DFT results

formula	symmetry	method	V_zz(K) [×10²¹ V/m²]	EFG asymmetry (K)	absolute value of the nuclear quadrupole coupling constant of potassium [MHz]	highest K NQR frequency [MHz]	V_zz(Na) [×10²¹ V/m²]	EFG asymmetry (Na)
KNaHg2Br6	R-3, No. 148	r2SCAN+rVV10	0.38	0.00	0.556	0.278	0.103	0.00